indium arsenide (space group F-43m), tensile axis ∥ [211], all other σ<sub>ij</sub> = 0 / DFT-r2SCAN (remark: this method missed its lab check) / ideal tensile strength (first peak of the true stress): 10.5 GPa / ratio of the ideal strength to the Young's modulus: 0.135
boron phosphide (space group F-43m), tensile axis ∥ [111], all other σ<sub>ij</sub> = 0 / DFT-r2SCAN (remark: this method missed its lab check) / ideal tensile strength (first peak of the true stress): 36.4 GPa / ratio of the ideal strength to the Young's modulus: 0.085
tungsten (space group Im-3m), ordered Te-for-W substitution (1 per 16 W sites), W<sub>15</sub>Te (Pm-3m), neutral cell, [100] uniaxial tension with lateral and shear stresses relaxed / DFT-r2SCAN (remark: not checked against measurements; earlier instabilities weren't tested) / ideal tensile strength (first peak of the true stress): 24.8 GPa / engineering tensile strain at the peak stress: 15 % / change in the ideal tensile strength from the pure host's: -23.3 %
perfect bulk crystal of RhAl with the CsCl-type structure, uniaxially strained normal to (111) at 0 K, clamped laterally, no shear deformation, smallest cell, slip suppressed by construction / DFT-PBEsol (remark: not checked against measurements) / ideal tensile strength (the highest normal stress): 30.3 GPa
the (10-11)[1-210] symmetric tilt grain boundary in hcp Ru, pulled along its normal at 0 K with the lateral lattice held, 28-site bicrystal 2.7 Å across at its narrowest with boundaries 14 Å apart, 450 eV cutoff / RPBE (remark: not checked against measurements; usually a few % past an instability) / ideal tensile strength (the highest normal stress): 35.6 GPa
aluminum phosphide (space group F-43m), tensile axis ∥ [111], all other σ<sub>ij</sub> = 0 / DFT-PBEsol (remark: the same calculation in r2SCAN missed its lab check) / ideal tensile strength (first peak of the true stress): 17.7 GPa
hafnia (space group Pca2<sub>1</sub>), polar orthorhombic phase (b < c < a), tension in the [001] direction, other stresses zero / DFT-r2SCAN (remark: this method missed its lab check; the functionals may not fail in the same way) / ideal tensile strength (first peak of the true stress): 26.6 GPa / ratio of the ideal strength to the Young's modulus: 0.074
Al substituting for Cu at the Σ5 (310)[001] symmetric tilt grain boundary in fcc Cu, one Al atom per 0.20 nm² of boundary, pulled along its normal at 0 K with the lateral lattice held, 40-site bicrystal 3.6 Å across at its narrowest with boundaries 12 Å apart / RPBE (remark: not checked against measurements; a rearranged structure's, as its atoms slid first; usually a few % past an instability) / ideal tensile strength (the highest normal stress): 13.0 GPa